## Al3PAs2 [I-4m2]
DFT-PBEsol results
elastic constant C13: 58.24 GPa
elastic constant C33: 113.7 GPa
elastic constant C44: 53.69 GPa
Poisson's ratio (Hill average): 0.272
Vickers hardness (empirical estimate): 6.253 GPa
longitudinal speed of sound in a polycrystal: 6.346 km/s

## strontium hafnate [Cmcm], +1% strain applied along the [100] axis
mBEEF results
calculated band gap: 3.98 eV
measured: unstrained SrHfO3 (cubic perovskite, Pm-3m): band gap = 6.1 eV